Computed values

Pd₄Sn (Cmmm) by r²SCAN → min. optical phonon freq. at Γ (imag. as negative) 108.7 cm⁻¹
Na₄H₂ClBr (P2/m), at 6 GPa by PET-OMAD-S (machine-learned potential) → min. optical phonon freq. at Γ (imag. as negative) 67.49 cm⁻¹
Na₂HgBr₂I₂ (P1) by r²SCAN → min. optical phonon freq. at Γ (imag. as negative) 25.31 cm⁻¹
MnGaGe (P4/nmm), -2.4% uniaxial strain along [100], other dimensions held by PBEsol → min. optical phonon freq. at Γ (imag. as negative) 97.50 cm⁻¹
MgIr₃ (Imm2), -0.75% biaxial strain in the (001) plane by r²SCAN → min. optical phonon freq. at Γ (imag. as negative) 122.0 cm⁻¹
15R-silicon carbide (R3m), +0.8% uniaxial strain along [11-20] by r²SCAN → min. optical phonon freq. at Γ (imag. as negative) 169.8 cm⁻¹
BaCa₂O₃ (Immm), on the lattice of BaSr2O3 by Hartree-Fock+SOC → min. optical phonon freq. at Γ (imag. as negative) -138.7 cm⁻¹
Be₂ZnCdSe₄ (Pc) by SevenNet-0 (machine-learned potential) → min. optical phonon freq. at Γ (imag. as negative) 51.58 cm⁻¹